First-principles data

We ran r2SCAN meta-GGA on a substitutional Ge impurity at the N site in wurtzite AlN (total spin moment of 1 μB in the +4 charge state and 2 μB in the +3 charge state) (remark: one charge is never the lowest (negative U); an unsure charge correction; such values missed their lab check) and found that its relaxation energy (charge +4, from the geometry of charge +3) is 0.77 eV, its Huang Rhys factor (charge +4, from the geometry of charge +3) is 32, its effective phonon energy (charge +4, along the +4/+3 configuration coordinate) is 19 meV, its relaxation energy (charge +3, from the geometry of charge +4) is 1.70 eV, its Huang Rhys factor (charge +3, from the geometry of charge +4) is 63 and its effective phonon energy (charge +3, along the +4/+3 configuration coordinate) is 25 meV.
When a substitutional Au impurity at the Ga site in wurtzite GaN (total spin moment of 2 μB in the 0 charge state and 1 μB in the -1 charge state) is calculated with DD-r2SCAN (remark: such values missed their lab check), the relaxation energy (charge 0, from the geometry of charge -1) is 0.45 eV, the Huang Rhys factor (charge 0, from the geometry of charge -1) is 17, the effective phonon energy (charge 0, along the 0/-1 configuration coordinate) is 19 meV, the relaxation energy (charge -1, from the geometry of charge 0) is 0.46 eV, the Huang Rhys factor (charge -1, from the geometry of charge 0) is 17 and the effective phonon energy (charge -1, along the 0/-1 configuration coordinate) is 20 meV.
When a substitutional Nb impurity at the Si site in beta-Si3N4 [#176] (total spin moment of 2 μB in the -1 charge state and 1 μB in the -2 charge state) is calculated with r2SCAN meta-GGA (remark: such values missed their lab check), the relaxation energy (charge -1, from the geometry of charge -2) is 1.22 eV, the Huang Rhys factor (charge -1, from the geometry of charge -2) is 25, the effective phonon energy (charge -1, along the -1/-2 configuration coordinate) is 44 meV, the relaxation energy (charge -2, from the geometry of charge -1) is 0.85 eV, the Huang Rhys factor (charge -2, from the geometry of charge -1) is 19 and the effective phonon energy (charge -2, along the -1/-2 configuration coordinate) is 37 meV.
We ran HISS on Zn on Si's site in alpha-quartz SiO2 [P3221] (net spin 1 μB at charge +1 and 0 μB at charge 0, in a metastable form at charge +1) (remark: it has rearranged away from the named sites; the same atoms are lower as another defect; such values missed their lab check) and found that its relaxation energy (charge +1, from the geometry of charge 0) is 1.43 eV and its relaxation energy (charge 0, from the geometry of charge +1) is 1.93 eV.
When a Mo interstitial in 4H-SiC [#186] (total spin moment of 3 μB in the +3 charge state and 2 μB in the +2 charge state) is calculated with r2SCAN meta-GGA (remark: the spin is unsure; such values missed their lab check), the relaxation energy (charge +3, from the geometry of charge +2) is 0.30 eV, the Huang Rhys factor (charge +3, from the geometry of charge +2) is 5.3, the effective phonon energy (charge +3, along the +3/+2 configuration coordinate) is 46 meV, the relaxation energy (charge +2, from the geometry of charge +3) is 0.32 eV, the Huang Rhys factor (charge +2, from the geometry of charge +3) is 5.5 and the effective phonon energy (charge +2, along the +3/+2 configuration coordinate) is 48 meV.
When a Si vacancy in zircon-type HfSiO4 (total spin moment of 3 μB in the +1 charge state and 2 μB in the 0 charge state) is calculated with HISS (remark: the same atoms are lower as another defect; the spin is unsure; such values missed their lab check), the relaxation energy (charge +1, from the geometry of charge 0) is 1.73 eV, the Huang Rhys factor (charge +1, from the geometry of charge 0) is 52, the effective phonon energy (charge +1, along the +1/0 configuration coordinate) is 29 meV, the relaxation energy (charge 0, from the geometry of charge +1) is 1.64 eV, the Huang Rhys factor (charge 0, from the geometry of charge +1) is 42 and the effective phonon energy (charge 0, along the +1/0 configuration coordinate) is 34 meV.
When substitutional Ni in diamond cubic Si [#227] (total spin moment of 0 μB in the 0 charge state and 1 μB in the -1 charge state) is calculated with HISS (remark: the spin is unsure; such values missed their lab check), the relaxation energy (charge 0, from the geometry of charge -1) is 0.21 eV, the Huang Rhys factor (charge 0, from the geometry of charge -1) is 11, the effective phonon energy (charge 0, along the 0/-1 configuration coordinate) is 18 meV, the relaxation energy (charge -1, from the geometry of charge 0) is 0.24 eV, the Huang Rhys factor (charge -1, from the geometry of charge 0) is 14 and the effective phonon energy (charge -1, along the 0/-1 configuration coordinate) is 17 meV.
When an O vacancy in ferroelectric orthorhombic HfO2 (O site, CN = 4 (Hf), d_avg = 2.18 Å, M = 1 μB (q = -1), 0 μB (q = -2)) is calculated with HISS (remark: such values missed their lab check), the relaxation energy (charge -1, from the geometry of charge -2) is 0.85 eV, the Huang Rhys factor (charge -1, from the geometry of charge -2) is 25, the effective phonon energy (charge -1, along the -1/-2 configuration coordinate) is 26 meV, the relaxation energy (charge -2, from the geometry of charge -1) is 0.78 eV, the Huang Rhys factor (charge -2, from the geometry of charge -1) is 22 and the effective phonon energy (charge -2, along the -1/-2 configuration coordinate) is 26 meV.
We ran r2SCAN meta-GGA on a vacancy of Si next to interstitial F in zinc-blende SiGe [F-43m] (an ordered alloy, net spin 1 μB at charge 0 and 2 μB at charge -1) (remark: the same atoms are lower as another defect; the spin is unsure; such values missed their lab check) and found that its relaxation energy (charge 0, from the geometry of charge -1) is 0.08 eV, its Huang Rhys factor (charge 0, from the geometry of charge -1) is 6.0, its effective phonon energy (charge 0, along the 0/-1 configuration coordinate) is 13 meV, its relaxation energy (charge -1, from the geometry of charge 0) is 0.10 eV, its Huang Rhys factor (charge -1, from the geometry of charge 0) is 7.2 and its effective phonon energy (charge -1, along the 0/-1 configuration coordinate) is 14 meV.
When an In vacancy in zinc-blende InP (total spin moment of 1 μB in the -2 charge state and 0 μB in the -3 charge state) is calculated with HSE06 hybrid DFT (remark: such values missed their lab check), the relaxation energy (charge -2, from the geometry of charge -3) is 0.27 eV, the Huang Rhys factor (charge -2, from the geometry of charge -3) is 22, the effective phonon energy (charge -2, along the -2/-3 configuration coordinate) is 11 meV, the relaxation energy (charge -3, from the geometry of charge -2) is 0.44 eV, the Huang Rhys factor (charge -3, from the geometry of charge -2) is 33 and the effective phonon energy (charge -3, along the -2/-3 configuration coordinate) is 13 meV.
We ran HSE06 hybrid DFT on Hg on Ga's site in β-Ga2O3 [C2/m] (on the Ga site with 6 O neighbours at a mean 2.00 Å, net spin 2 μB at charge +1 and 1 μB at charge 0) (remark: such values missed their lab check) and found that its relaxation energy (charge +1, from the geometry of charge 0) is 0.80 eV, its Huang Rhys factor (charge +1, from the geometry of charge 0) is 19, its effective phonon energy (charge +1, along the +1/0 configuration coordinate) is 34 meV, its relaxation energy (charge 0, from the geometry of charge +1) is 0.86 eV, its Huang Rhys factor (charge 0, from the geometry of charge +1) is 20 and its effective phonon energy (charge 0, along the +1/0 configuration coordinate) is 33 meV.
When a substitutional Te impurity at the O site in baddeleyite (ZrO2) (O site, CN = 4 (Zr), d_avg = 2.21 Å, M = 0 μB (q = +6), 1 μB (q = +5)) is calculated with HISS (remark: it has rearranged away from the named sites; one charge is never the lowest (negative U); an unsure charge correction; such values missed their lab check), the relaxation energy (charge +6, from the geometry of charge +5) is 2.01 eV and the relaxation energy (charge +5, from the geometry of charge +6) is 2.34 eV.
When a vacancy of Si in Si2N2O [Cmc21] (net spin 1 μB at charge -1 and 0 μB at charge -2, in a metastable form at charge -1) is calculated with DD-r2SCAN (remark: one charge is never the lowest (negative U); such values missed their lab check), the relaxation energy (charge -1, from the geometry of charge -2) is 1.17 eV, the Huang Rhys factor (charge -1, from the geometry of charge -2) is 17, the effective phonon energy (charge -1, along the -1/-2 configuration coordinate) is 62 meV, the relaxation energy (charge -2, from the geometry of charge -1) is 1.22 eV, the Huang Rhys factor (charge -2, from the geometry of charge -1) is 17 and the effective phonon energy (charge -2, along the -1/-2 configuration coordinate) is 66 meV.
We ran HISS on Al on Zn's site next to a vacancy of O in InGaZnO4 [P2/m] (with its cations ordered, on the O site with 3 In + 1 Zn neighbours at a mean 2.12 Å, net spin 1 μB at charge +2 and 0 μB at charge +1, in a metastable form at charge +1) (remark: one charge is never the lowest (negative U); the pair isn't bound at some charges; such values missed their lab check) and found that its relaxation energy (charge +2, from the geometry of charge +1) is 1.11 eV, its Huang Rhys factor (charge +2, from the geometry of charge +1) is 43, its effective phonon energy (charge +2, along the +2/+1 configuration coordinate) is 22 meV, its relaxation energy (charge +1, from the geometry of charge +2) is 0.88 eV, its Huang Rhys factor (charge +1, from the geometry of charge +2) is 31 and its effective phonon energy (charge +1, along the +2/+1 configuration coordinate) is 22 meV.
We ran HISS on a H interstitial in ZrHfO4 [#7] (total spin moment of 0 μB in the +1 charge state and 1 μB in the 0 charge state) (remark: one charge is never the lowest (negative U); such values missed their lab check) and found that its relaxation energy (charge +1, from the geometry of charge 0) is 1.21 eV, its Huang Rhys factor (charge +1, from the geometry of charge 0) is 22, its effective phonon energy (charge +1, along the +1/0 configuration coordinate) is 50 meV and its effective phonon energy (charge 0, along the +1/0 configuration coordinate) is 46 meV.
We ran HSE06 hybrid DFT on a substitutional Sb impurity at the Al site in corundum (Al2O3) (spin magnetic moments of 1 and 0 μB in charge states -3 and -4, respectively, metastable in charge state -3) (remark: one charge is never the lowest (negative U); an unsure charge correction; such values missed their lab check) and found that its relaxation energy (charge -3, from the geometry of charge -4) is 1.47 eV, its Huang Rhys factor (charge -3, from the geometry of charge -4) is 45, its effective phonon energy (charge -3, along the -3/-4 configuration coordinate) is 26 meV, its relaxation energy (charge -4, from the geometry of charge -3) is 1.48 eV, its Huang Rhys factor (charge -4, from the geometry of charge -3) is 45 and its effective phonon energy (charge -4, along the -3/-4 configuration coordinate) is 26 meV.
When a substitutional Al impurity at the La site in A-La2O3 (total spin moment of 1 μB in the +1 charge state and 0 μB in the 0 charge state) is calculated with DD-r2SCAN (remark: such values missed their lab check), the relaxation energy (charge +1, from the geometry of charge 0) is 1.08 eV, the Huang Rhys factor (charge +1, from the geometry of charge 0) is 39, the effective phonon energy (charge +1, along the +1/0 configuration coordinate) is 23 meV, the relaxation energy (charge 0, from the geometry of charge +1) is 1.22 eV, the Huang Rhys factor (charge 0, from the geometry of charge +1) is 41 and the effective phonon energy (charge 0, along the +1/0 configuration coordinate) is 25 meV.